Calculated properties

formula, symmetry, theory, volume [A^3/atom]
Co₄In₃Sn₃, P2/c, DFT-r2SCAN, 17.3